crystal	symmetry	system	functional	result
Ru-Cu-Al compound RuCuAl₁₂	No. 38	P = 10 GPa	DFT-PBEsol	lattice parameter along the a axis 8.537 Å; b lattice parameter 7.348 Å; cell length c 6.415 Å; mass density 4.031 g/cm^3; nearest-neighbor distance averaged over all atoms 2.490 Å; smallest first-neighbour distance of ruthenium 2.454 Å
WSnTe4	P-6m2	-	rev-vdW-DF2	mean density of states in a window of roughly ±0.2 eV centred on EF 0.368 states/eV per atom
hafnium niobium carbide (Hf₄NbC₅)	No. 139	-	DFT-PBEsol	formation energy from the elements -1.0 eV atom⁻¹
Mn-Co-Fe-Ni compound MnCoFe₃Ni₃	No. 115	fixed MnCoPt₃Ni₃ cell	DFT-PBE	mean density of states in a window of roughly ±0.2 eV centred on EF 1.154 states/eV per atom; spin polarization near EF -66.69 %; maximum local spin moment 3.442 μB